Computed values

r2SCAN meta-GGA predicts that an O atom (bonded to 1 In and 2 Ga; 2.68 Å from the defect) at an O vacancy (charge +2; the missing O was bonded to 1 In, 1 Ga and 1 Zn; nearest metals Ga at 2.3 Å, In at 2.5 Å, Zn at 2.7 Å, Ga at 2.7 Å and Ga at 3.2 Å) in amorphous InGaZnO4 (remark: not checked against measurements; a learned potential made the glass; without the cell's charged background, about 0.2 eV higher per unit of positive charge; with the core hole its sign may differ) has an O 1s XPS binding energy shift (initial-state approximation) referenced to the mean of all O sites in the defect-free film of 0.34 eV and an initial-state contribution to the O 1s binding energy shift, referenced to the same atom with no defect present of 0.48 eV.
r2SCAN meta-GGA predicts that an O atom (bonded to 2 In and 1 Ga; 1.80 Å from the defect) at interstitial H (charge +1; as a hydroxyl; nearest metals Zn at 2.5 Å, Zn at 2.6 Å, Ga at 2.7 Å, In at 2.7 Å and In at 2.9 Å) in amorphous In-Ga-Zn-O (In:Ga:Zn = 2:2:1) (remark: not checked against measurements; a learned potential made the glass; without the cell's charged background, about 0.2 eV higher per unit of positive charge; with the core hole its sign may differ) has an O 1s XPS binding energy shift (initial-state approximation) referenced to the mean of all O sites in the defect-free film of 0.07 eV and an initial-state contribution to the O 1s binding energy shift, referenced to the same atom with no defect present of 0.36 eV.
r2SCAN meta-GGA predicts that an O atom (bonded to 3 In and 1 Ga; 2.40 Å from the defect) at interstitial H (charge -1; as H on metal; nearest metals Ga at 1.8 Å, In at 2.0 Å, Zn at 2.4 Å, In at 2.5 Å and Ga at 2.8 Å) in amorphous In-Ga-Zn-O (In:Ga:Zn = 3:2:1) (remark: not checked against measurements; a learned potential made the glass; usually not the lowest form at this charge; includes a lasting rearrangement of the glass; without the cell's charged background, about 0.2 eV higher per unit of positive charge; with the core hole its sign may differ) has an O 1s XPS binding energy shift (initial-state approximation) referenced to the mean of all O sites in the defect-free film of 0.28 eV and an initial-state contribution to the O 1s binding energy shift, referenced to the same atom with no defect present of -0.38 eV.
r2SCAN meta-GGA predicts that an O atom (bonded to 3 In and 1 Zn; 2.64 Å from the defect) at interstitial H (charge -1; as H on metal; nearest metals In at 1.9 Å, Zn at 1.9 Å, Zn at 2.4 Å, In at 2.5 Å and Ga at 3.2 Å) in amorphous In-Ga-Zn oxide (In:Ga:Zn = 5:1:6) (remark: not checked against measurements; a learned potential made the glass; usually not the lowest form at this charge; without the cell's charged background, about 0.2 eV higher per unit of positive charge; with the core hole its sign may differ) has an O 1s XPS binding energy shift (initial-state approximation) referenced to the mean of all O sites in the defect-free film of 0.16 eV and an initial-state contribution to the O 1s binding energy shift, referenced to the same atom with no defect present of 0.01 eV.
r2SCAN meta-GGA gives an O atom (bonded to 2 In and 3 Zn; to 2 In and 2 Zn without the defect; 3.77 Å from the defect) at interstitial H (charge -1; as H on metal; nearest metals Zn at 1.5 Å, In at 2.0 Å, In at 3.3 Å, Zn at 3.6 Å and In at 3.7 Å) in amorphous In-Ga-Zn-O (In:Ga:Zn = 1:1:2) (remark: not checked against measurements; a learned potential made the glass; usually not the lowest form at this charge; includes a lasting rearrangement of the glass; without the cell's charged background, about 0.2 eV higher per unit of positive charge; with the core hole its sign may differ) an O 1s XPS binding energy shift (initial-state approximation) referenced to the mean of all O sites in the defect-free film of 0.13 eV and an initial-state contribution to the O 1s binding energy shift, referenced to the same atom with no defect present of 0.11 eV.
r2SCAN meta-GGA gives an O atom (bonded to 3 In and 1 Zn; to 2 In and 1 Zn without the defect; 2.83 Å from the defect) at interstitial H (charge +1; as a hydroxyl; nearest metals Zn at 2.2 Å, Ga at 2.5 Å, Ga at 2.8 Å, Zn at 2.8 Å and In at 3.0 Å) in amorphous In-Ga-Zn oxide (In:Ga:Zn = 3:1:2) (remark: not checked against measurements; a learned potential made the glass; without the cell's charged background, about 0.2 eV higher per unit of positive charge; with the core hole its sign may differ) an O 1s XPS binding energy shift (initial-state approximation) referenced to the mean of all O sites in the defect-free film of 0.55 eV and an initial-state contribution to the O 1s binding energy shift, referenced to the same atom with no defect present of 0.83 eV.
r2SCAN meta-GGA predicts that an O atom (bonded to 1 Ga and 3 Zn; to 4 Zn without the defect; 3.45 Å from the defect) at interstitial H (charge +1; as a hydroxyl; nearest metals Ga at 2.5 Å, Zn at 2.7 Å, In at 2.8 Å, Ga at 3.4 Å and Ga at 3.4 Å) in amorphous In-Ga-Zn-O (In:Ga:Zn = 1:3:2) (remark: not checked against measurements; a learned potential made the glass; without the cell's charged background, about 0.2 eV higher per unit of positive charge; with the core hole its sign may differ) has an O 1s XPS binding energy shift (initial-state approximation) referenced to the mean of all O sites in the defect-free film of -0.24 eV and an initial-state contribution to the O 1s binding energy shift, referenced to the same atom with no defect present of 0.42 eV.
r2SCAN meta-GGA predicts that an O atom (bonded to 2 In and 2 Ga; 3.58 Å from the defect) at an O vacancy holding two H (charge +2; as one H on metal and a hydroxyl; the missing O was bonded to 1 In and 3 Ga; nearest metals Ga at 1.9 Å, Ga at 2.2 Å, Ga at 2.3 Å, In at 2.5 Å and Ga at 3.6 Å) in amorphous oxide of In and Ga in the atomic ratio 1:5 (remark: not checked against measurements; a learned potential made the glass; without the cell's charged background, about 0.2 eV higher per unit of positive charge; with the core hole its sign may differ) has an O 1s XPS binding energy shift (initial-state approximation) referenced to the mean of all O sites in the defect-free film of 0.30 eV and an initial-state contribution to the O 1s binding energy shift, referenced to the same atom with no defect present of 0.34 eV.
r2SCAN meta-GGA predicts that an O atom (bonded to 4 In; 3.72 Å from the defect) at interstitial H (charge -1; as a hydroxyl; nearest metals Ga at 2.4 Å, Zn at 2.5 Å, Ga at 2.8 Å, Ga at 2.9 Å and In at 3.0 Å) in amorphous In-Ga-Zn-O (In:Ga:Zn = 4:2:3) (remark: not checked against measurements; a learned potential made the glass; it may ionize in a larger cell; metals trap two of the electrons, and in HSE06 such forms are almost never as stable as charge +1; includes a lasting rearrangement of the glass; without the cell's charged background, about 0.2 eV higher per unit of positive charge; with the core hole its sign may differ) has an O 1s XPS binding energy shift (initial-state approximation) referenced to the mean of all O sites in the defect-free film of 0.30 eV and an initial-state contribution to the O 1s binding energy shift, referenced to the same atom with no defect present of -0.04 eV.
r2SCAN meta-GGA gives an O atom (bonded to 2 In and 1 Ga; 3.20 Å from the defect) (the lower in shift of 2 such) at an O vacancy (charge 0; the missing O was bonded to 2 In and 1 Ga; nearest metals In at 1.6 Å, In at 1.8 Å, Ga at 2.2 Å, Ga at 3.6 Å and Ga at 3.7 Å) in amorphous oxide of In and Ga in the atomic ratio 1:1 (remark: not checked against measurements; a learned potential made the glass; with the core hole its sign may differ) an O 1s XPS binding energy shift (initial-state approximation) referenced to the mean of all O sites in the defect-free film of -0.38 eV and an initial-state contribution to the O 1s binding energy shift, referenced to the same atom with no defect present of -0.37 eV.
r2SCAN meta-GGA gives an O atom (bonded to 3 Zn; to 4 Zn without the defect; 3.17 Å from the defect) at an O vacancy (charge 0; the missing O was bonded to 1 Ga and 3 Zn; nearest metals Zn at 1.5 Å, Ga at 1.7 Å, Zn at 2.0 Å, Zn at 3.1 Å and Zn at 3.2 Å) in amorphous oxide of Ga and Zn in the atomic ratio 1:2 (remark: not checked against measurements; a learned potential made the glass; with the core hole its sign may differ) an O 1s XPS binding energy shift (initial-state approximation) referenced to the mean of all O sites in the defect-free film of -0.63 eV and an initial-state contribution to the O 1s binding energy shift, referenced to the same atom with no defect present of -0.28 eV.
r2SCAN meta-GGA gives an O atom (of a hydroxyl; neighbours Ga at 1.94 Å (which has 5 O); H at 0.971 Å; 0.97 Å from the defect) at interstitial H (charge -1; as a hydroxyl; nearest metals Ga at 2.6 Å, Ga at 2.6 Å, Ga at 2.8 Å, Ga at 2.9 Å and Ga at 3.1 Å) in amorphous Ga2O3 (remark: not checked against measurements; a learned potential made the glass; metals trap two of the electrons, and in HSE06 such forms are almost never as stable as charge +1; includes a lasting rearrangement of the glass; without the cell's charged background, about 0.2 eV higher per unit of positive charge; with the core hole its sign may differ) an O 1s XPS binding energy shift (initial-state approximation) referenced to the mean of all O sites in the defect-free film of 0.00 eV and an initial-state contribution to the O 1s binding energy shift, referenced to the same atom with no defect present of 0.63 eV.
r2SCAN meta-GGA predicts that an O atom (bonded to 3 In and 1 Ga; 3.50 Å from the defect) at an O vacancy holding one H (charge +1; as H on metal; the missing O was bonded to 1 In and 2 Ga; nearest metals Ga at 2.1 Å, In at 2.3 Å, Ga at 2.7 Å, Ga at 3.3 Å and In at 3.5 Å) in amorphous oxide of In and Ga in the atomic ratio 3:1 (remark: not checked against measurements; a learned potential made the glass; without the cell's charged background, about 0.2 eV higher per unit of positive charge; with the core hole its sign may differ) has an O 1s XPS binding energy shift (initial-state approximation) referenced to the mean of all O sites in the defect-free film of 0.24 eV and an initial-state contribution to the O 1s binding energy shift, referenced to the same atom with no defect present of -0.01 eV.
r2SCAN meta-GGA gives an O atom (bonded to 4 Zn; 2.64 Å from the defect) at an O vacancy holding one H (charge +1; as H on metal; the missing O was bonded to 4 Zn; nearest metals Zn at 1.7 Å, Zn at 2.1 Å, Zn at 2.8 Å, Zn at 3.2 Å and Zn at 3.6 Å) in amorphous oxide of Ga and Zn in the atomic ratio 1:5 (remark: not checked against measurements; a learned potential made the glass; includes a lasting rearrangement of the glass; without the cell's charged background, about 0.2 eV higher per unit of positive charge; with the core hole its sign may differ) an O 1s XPS binding energy shift (initial-state approximation) referenced to the mean of all O sites in the defect-free film of 0.32 eV and an initial-state contribution to the O 1s binding energy shift, referenced to the same atom with no defect present of 0.13 eV.
r2SCAN meta-GGA gives an O atom (bonded to 1 Ga and 3 Zn; 3.09 Å from the defect) at an O vacancy (charge 0; the missing O was bonded to 2 In, 1 Ga and 1 Zn; nearest metals Ga at 1.7 Å, In at 2.1 Å, In at 2.4 Å, Zn at 2.7 Å and Zn at 2.9 Å) in amorphous In-Ga-Zn-O (In:Ga:Zn = 2:1:3) (remark: not checked against measurements; a learned potential made the glass; it may ionize in a larger cell; with the core hole its sign may differ) an O 1s XPS binding energy shift (initial-state approximation) referenced to the mean of all O sites in the defect-free film of -0.20 eV and an initial-state contribution to the O 1s binding energy shift, referenced to the same atom with no defect present of 0.03 eV.
r2SCAN meta-GGA gives an O atom (bonded to 2 In and 1 Ga; 3.90 Å from the defect) at interstitial H (charge -1; as a hydroxyl; nearest metals Ga at 2.3 Å, Zn at 2.3 Å, In at 2.6 Å, Ga at 2.8 Å and Ga at 3.0 Å) in amorphous In-Ga-Zn-O (In:Ga:Zn = 1:2:1) (remark: not checked against measurements; a learned potential made the glass; it may ionize in a larger cell; metals trap two of the electrons, and in HSE06 such forms are almost never as stable as charge +1; without the cell's charged background, about 0.2 eV higher per unit of positive charge; with the core hole its sign may differ) an O 1s XPS binding energy shift (initial-state approximation) referenced to the mean of all O sites in the defect-free film of 0.11 eV and an initial-state contribution to the O 1s binding energy shift, referenced to the same atom with no defect present of 0.23 eV.
r2SCAN meta-GGA predicts that an O atom (bonded to 1 In, 1 Ga and 1 Zn; 3.01 Å from the defect) at an O vacancy holding one H (charge -1; as H on metal; the missing O was bonded to 1 In, 1 Ga and 1 Zn; nearest metals Zn at 1.9 Å, In at 2.2 Å, Ga at 2.4 Å, Ga at 3.0 Å and Ga at 3.4 Å) in amorphous In-Ga-Zn oxide (In:Ga:Zn = 2:1:1) (remark: not checked against measurements; a learned potential made the glass; metals trap two of the electrons, and in HSE06 such forms are almost never as stable as charge +1; includes a lasting rearrangement of the glass; without the cell's charged background, about 0.2 eV higher per unit of positive charge; with the core hole its sign may differ) has an O 1s XPS binding energy shift (initial-state approximation) referenced to the mean of all O sites in the defect-free film of -0.26 eV and an initial-state contribution to the O 1s binding energy shift, referenced to the same atom with no defect present of -0.05 eV.
r2SCAN meta-GGA predicts that an O atom (bonded to 3 Ga; 3.63 Å from the defect) at interstitial H (charge -1; as H on metal; nearest metals Zn at 1.7 Å, Zn at 1.8 Å, Ga at 2.5 Å, Zn at 3.1 Å and Ga at 3.3 Å) in amorphous oxide of Ga and Zn in the atomic ratio 1:1 (remark: not checked against measurements; a learned potential made the glass; usually not the lowest form at this charge; without the cell's charged background, about 0.2 eV higher per unit of positive charge; with the core hole its sign may differ) has an O 1s XPS binding energy shift (initial-state approximation) referenced to the mean of all O sites in the defect-free film of -0.43 eV and an initial-state contribution to the O 1s binding energy shift, referenced to the same atom with no defect present of 0.01 eV.
r2SCAN meta-GGA predicts that an O atom (bonded to 1 In and 3 Zn; 2.09 Å from the defect) at interstitial H (charge -1; as H on metal; nearest metals Ga at 1.5 Å, In at 2.3 Å, Zn at 2.5 Å, Zn at 2.5 Å and Zn at 3.1 Å) in amorphous In-Ga-Zn-O (In:Ga:Zn = 1:1:4) (remark: not checked against measurements; a learned potential made the glass; usually not the lowest form at this charge; includes a lasting rearrangement of the glass; without the cell's charged background, about 0.2 eV higher per unit of positive charge; with the core hole its sign may differ) has an O 1s XPS binding energy shift (initial-state approximation) referenced to the mean of all O sites in the defect-free film of -0.04 eV and an initial-state contribution to the O 1s binding energy shift, referenced to the same atom with no defect present of 0.11 eV.
r2SCAN meta-GGA gives an O atom (bonded to 3 In and 1 Zn; 2.69 Å from the defect) at interstitial H (charge +1; as a hydroxyl; nearest metals Zn at 2.4 Å, In at 2.5 Å, In at 2.8 Å, In at 3.0 Å and In at 3.1 Å) in amorphous In-Ga-Zn-O (In:Ga:Zn = 5:1:3) (remark: not checked against measurements; a learned potential made the glass; without the cell's charged background, about 0.2 eV higher per unit of positive charge; with the core hole its sign may differ) an O 1s XPS binding energy shift (initial-state approximation) referenced to the mean of all O sites in the defect-free film of -0.06 eV and an initial-state contribution to the O 1s binding energy shift, referenced to the same atom with no defect present of 0.05 eV.
r2SCAN meta-GGA predicts that an O atom (bonded to 3 In; 2.98 Å from the defect) at an O vacancy (charge +2; the missing O was bonded to 1 In and 2 Ga; nearest metals Ga at 2.1 Å, In at 2.4 Å, Ga at 2.6 Å, In at 3.3 Å and In at 3.3 Å) in amorphous oxide of In and Ga in the atomic ratio 2:1 (remark: not checked against measurements; a learned potential made the glass; without the cell's charged background, about 0.2 eV higher per unit of positive charge; with the core hole its sign may differ) has an O 1s XPS binding energy shift (initial-state approximation) referenced to the mean of all O sites in the defect-free film of 0.01 eV and an initial-state contribution to the O 1s binding energy shift, referenced to the same atom with no defect present of 0.16 eV.
r2SCAN meta-GGA gives an O atom (bonded to 3 Ga; 3.95 Å from the defect) at interstitial H (charge -1; as a hydroxyl; nearest metals Ga at 2.3 Å, Ga at 2.4 Å, Ga at 2.5 Å, In at 2.5 Å and In at 2.8 Å) in amorphous In-Ga-Zn-O (In:Ga:Zn = 2:3:1) (remark: not checked against measurements; a learned potential made the glass; it may ionize in a larger cell; metals trap two of the electrons, and in HSE06 such forms are almost never as stable as charge +1; without the cell's charged background, about 0.2 eV higher per unit of positive charge; with the core hole its sign may differ) an O 1s XPS binding energy shift (initial-state approximation) referenced to the mean of all O sites in the defect-free film of -0.53 eV and an initial-state contribution to the O 1s binding energy shift, referenced to the same atom with no defect present of 0.20 eV.
r2SCAN meta-GGA gives an O atom (of a hydroxyl; neighbours Zn at 2.04 Å (which has 5 O), In at 2.14 Å (5 O), Zn at 2.14 Å (4 O); H at 1.017 Å; 1.02 Å from the defect) at interstitial H (charge -1; as a hydroxyl; nearest metals Zn at 2.3 Å, Zn at 2.3 Å, In at 2.5 Å, Zn at 2.6 Å and Zn at 2.6 Å) in amorphous oxide of In and Zn in the atomic ratio 1:5 (remark: not checked against measurements; a learned potential made the glass; it may ionize in a larger cell; metals trap two of the electrons, and in HSE06 such forms are almost never as stable as charge +1; includes a lasting rearrangement of the glass; without the cell's charged background, about 0.2 eV higher per unit of positive charge; with the core hole its sign may differ) an O 1s XPS binding energy shift (initial-state approximation) referenced to the mean of all O sites in the defect-free film of 0.64 eV and an initial-state contribution to the O 1s binding energy shift, referenced to the same atom with no defect present of 0.75 eV.
r2SCAN meta-GGA predicts that an O atom (bonded to 4 In; 3.93 Å from the defect) at interstitial H (charge -1; as a hydroxyl; nearest metals In at 2.6 Å, In at 2.7 Å, In at 2.7 Å, In at 3.2 Å and In at 3.2 Å) in amorphous In2O3 (remark: not checked against measurements; a learned potential made the glass; it may ionize in a larger cell; metals trap two of the electrons, and in HSE06 such forms are almost never as stable as charge +1; includes a lasting rearrangement of the glass; without the cell's charged background, about 0.2 eV higher per unit of positive charge; with the core hole its sign may differ) has an O 1s XPS binding energy shift (initial-state approximation) referenced to the mean of all O sites in the defect-free film of 0.96 eV and an initial-state contribution to the O 1s binding energy shift, referenced to the same atom with no defect present of 0.18 eV.